Simulation summary

Q: What does DFT-r2SCAN give for wurtzite Al0.75Sc0.25N with 2.08% Hf on the cation sublattice and 2.08% C on the anion sublattice (stress-free, one quasi-random Al35Sc12HfCN47 cell) (remark: the same calculation in r2SCAN+rVV10 missed its lab check)?
A: The high-frequency dielectric constant perpendicular to the c axis is 4.88 and the ε∞,∥ is 5.16.

Q: What does r²SCAN+rVV10 give for wurtzite AlN with Zr on 6.25% of the cation sites and compensating vacancies on 2.08% of the cation sites ((0001) film at +1% biaxial strain, one quasi-random Al44Zr3N48 cell) (remark: this method missed its lab check)?
A: The high-frequency dielectric constant perpendicular to the c axis is 4.47 and the ε∞,∥ is 4.68.

Q: What does r²SCAN+rVV10 give for wurtzite AlN doped with 41.7% In on the cation sites (stress-free, one quasi-random Al28In20N48 cell) (remark: this method missed its lab check)?
A: The high-frequency dielectric constant perpendicular to the c axis is 5.25 and the ε∞,∥ is 5.49.

Q: What does r²SCAN+rVV10 give for wurtzite Al0.67Sc0.33N doped with 2.08% Lu on the cation sites (stress-free, one quasi-random Al31Sc16LuN48 cell) (remark: this method missed its lab check)?
A: The high-frequency dielectric constant perpendicular to the c axis is 5.03 and the ε∞,∥ is 5.26.

Task: estimate the DFT-r2SCAN result for wurtzite GaN doped with 16.7% B on the cation sites ((0001) film at +2% biaxial strain, one quasi-random Ga40B8N48 cell) (remark: the same calculation in r2SCAN+rVV10 missed its lab check).
Answer: high-frequency dielectric constant perpendicular to the c axis 5.51 and ε∞,∥ 5.50

Task: estimate the DFT-PBEsol result for wurtzite Al0.67Sc0.33N doped with 16.7% B on the cation sites ((0001) film at +3% biaxial strain, one quasi-random Al24Sc16B8N48 cell) (remark: the same calculation in r2SCAN+rVV10 missed its lab check).
Answer: high-frequency dielectric constant perpendicular to the c axis 5.82 and ε∞,∥ 6.13

Task: estimate the DFT-r2SCAN result for wurtzite AlN doped with 33.3% Gd on the cation sites ((0001) film at -1% biaxial strain, one quasi-random Al32Gd16N48 cell) (remark: the same calculation in r2SCAN+rVV10 missed its lab check).
Answer: high-frequency dielectric constant perpendicular to the c axis 5.41 and ε∞,∥ 5.45

Q: What does DFT-r2SCAN give for wurtzite Zn0.67Mg0.33O with Ce on 4.17% of the cation sites and compensating vacancies on 4.17% of the cation sites (stress-free, one quasi-random Zn28Mg16Ce2O48 cell) (remark: the same calculation in r2SCAN+rVV10 missed its lab check)?
A: The high-frequency dielectric constant perpendicular to the c axis is 3.69 and the ε∞,∥ is 3.79.

Task: estimate the DFT-r2SCAN result for (Mg, Nb)-codoped w-GaN with Mg on 33.3% and Nb on 16.7% of cation sites (stress-free, one quasi-random Ga24Mg16Nb8N48 cell) (remark: the same calculation in r2SCAN+rVV10 missed its lab check).
Answer: high-frequency dielectric constant perpendicular to the c axis 5.78 and ε∞,∥ 6.07

Q: What does DFT (LDA) give for wurtzite Al0.75Sc0.25N with Y on 8.33% of the cation sites ((0001) film at -1% biaxial strain, one quasi-random Al32Sc12Y4N48 cell) (remark: the same calculation in r2SCAN+rVV10 missed its lab check)?
A: The high-frequency dielectric constant perpendicular to the c axis is 5.43 and the ε∞,∥ is 5.65.

Q: What does r²SCAN+rVV10 give for wurtzite AlN with Y on 25% of the cation sites, with the dopants confined to every second basal plane (stress-free, Al36Y12N48 cell) (remark: this method missed its lab check)?
A: The high-frequency dielectric constant perpendicular to the c axis is 5.11 and the ε∞,∥ is 4.94.

Task: estimate the DFT-HSE06 result for wurtzite AlN with Be on 2.08% of the cation sites and O on 2.08% of the anion sites (stress-free, one quasi-random Al47BeN47O cell) (remark: the same calculation in r2SCAN+rVV10 missed its lab check).
Answer: high-frequency dielectric constant perpendicular to the c axis 4.10 and ε∞,∥ 4.28

Q: What does DFT-r2SCAN give for (Mg, W)-codoped w-AlN with Mg on 12.5% and W on 4.17% of cation sites (stress-free, one quasi-random Al40Mg6W2N48 cell) (remark: the same calculation in r2SCAN+rVV10 missed its lab check)?
A: The high-frequency dielectric constant perpendicular to the c axis is 4.50 and the ε∞,∥ is 4.86.

Q: What does r²SCAN+rVV10 give for wurtzite GaN with Y on 33.3% of the cation sites ((0001) film at 0% biaxial strain, one quasi-random Ga32Y16N48 cell) (remark: this method missed its lab check)?
A: The high-frequency dielectric constant perpendicular to the c axis is 6.02 and the ε∞,∥ is 6.05.

Task: estimate the DFT-PBEsol result for wurtzite GaN doped with 41.7% Sc on the cation sites ((0001) film at +1% biaxial strain, one quasi-random Ga28Sc20N48 cell) (remark: the same calculation in r2SCAN+rVV10 missed its lab check).
Answer: high-frequency dielectric constant perpendicular to the c axis 6.37 and ε∞,∥ 6.63

Q: What does DFT-HSE06 give for wurtzite-phase Al0.67Sc0.33N in which phosphorus occupies 8.33% of the anion positions (stress-free, one quasi-random Al32Sc16P4N44 cell) (remark: the same calculation in r2SCAN+rVV10 missed its lab check)?
A: The high-frequency dielectric constant perpendicular to the c axis is 5.16 and the ε∞,∥ is 5.55.